Calculations on the reaction MoO2Cl2 → MoO2Cl2* (between the inhibitors) at a full inhibitor layer of butanethiol (bound by BuSH → C4H9S* + H*; 4.4 per nm²), less one molecule per cell, on unpassivated (010)-oriented NiSi (Pnma axes, with b the smallest lattice constant) (1.13 nm² supercell, gas pressure 10 Pa) with transition-state theory on rev-vdW-DF2//r2SCAN+rVV10 (remark: not checked against measurements; from a constrained structure, not a true saddle; the reference layer relaxed to a lower form; the slab has a lower form; the top may be a constrained point on the way into the layer; with estimated vibrations) yield a log10 of the rate constant from the adsorbed state in s⁻¹ at 400 °C of 8.7.